CCSD(T)//ωB97X-D3(BJ) gives the gas-phase dissociative electron attachment e⁻ + ZrCl(NH2)2 → Zr(NH2)2 + Cl⁻ (remark: not checked against measurements; a ground state's spin is unsure) a thermochemical threshold energy at 0 K of 1.95 eV.